DFT results

With HISS, we obtain for rhombohedral Ge₃C (R3̄m, No. 166) (biaxially strained by +0.8% in the (0001) plane) a theoretical bandgap energy of 0.00 eV.

With DFT-PBEsol, we obtain for rhombohedral Ga₃AlPAs₃ (R3m, No. 160) a volume of 22.1 Å^3/atom.